Computed values

Cu<sub>2</sub>ZnSnS<sub>3</sub>Se in #5 | r2SCAN+D3(BJ) (remark: doubtful: it includes the strain energy of another functional's geometry) | ΔE relative to the P1 ordered structure (50% unlike pairs) 0.909 meV atom⁻¹
InGa<sub>3</sub>Al<sub>2</sub>P<sub>2</sub>As<sub>4</sub> in #1, P1 order with 36% unlike pairs | hybrid DFT (HSE06) (remark: doubtful: it includes the strain energy of another functional's geometry) | ΔE relative to the P1 ordered structure (50% unlike pairs) 1.969 meV atom⁻¹
Hg<sub>2</sub>MgZn<sub>3</sub>Se<sub>6</sub> in #1, P1 order with 43% unlike pairs | DFT (PBE) | ΔE relative to the P1 ordered structure (50% unlike pairs) -0.593 meV atom⁻¹